Computed values

compound; space group; theory; formation energy per atom [eV/atom]
Sr3Tl2Pb; Cmmm; r2SCAN meta-GGA; -0.57